* hexagonal VN (space group P$\bar{6}$m2), Co impurity, chemical-potential range limited by precipitation of the pure elements or by vacancies forming spontaneously, without other compounds as competing phases: r²SCAN (remark: this method missed its lab check) activation energy for V-vacancy-mediated diffusion at equilibrium under V-rich conditions, referenced to the most stable site 6.58 eV, equilibrium activation energy Q for diffusion via V vacancies in the N-rich limit, measured from its lowest-energy site 3.87 eV